First-principles data

Formula & Case & Functional & Remark & ΔE_overall per atom removed [eV] \\
\hline
HfF4(100) plus one HfF4 unit & reaction Hf* + 4 F* + 4 Hacac(g) → Hf(acac)4(g) + 4 HF(g) at the added Hf atom (originally bonded to 6 F), 1.52 nm² surface cell & rev-vdW-DF2//r2SCAN+rVV10 & r2SCAN+rVV10 missed its lab check on which materials etch & 1.74 \\
α-AlF3(11-20) & reaction Al* + 3 F* + HNMe2(g) → Al vacancy + AlF2(NMe2)(g) + HF(g) at a top Al atom (originally bonded to 5 F), 1.39 nm² cell & HSE06-D3(BJ)//r2SCAN+rVV10 & r2SCAN+rVV10 missed its lab check on which materials etch & 4.74 \\
α-Al2O3(0001) slab with a fluorinated surface holding 10.2 F per nm² & reaction Al* + 3 F* + 2 Al(CH3)3(g) → Al vacancy + 3 AlF(CH3)2(g) at a top Al atom (originally bonded to 3 F and 3 O), for a reconstructed variant of the surface, lateral cell area 1.37 nm² & ωB97M-V//r2SCAN+rVV10 & r2SCAN+rVV10 missed its lab check on which materials etch; the starting site has a lower form; the surface has many rebuilt forms, and lower ones may exist & 4.02 \\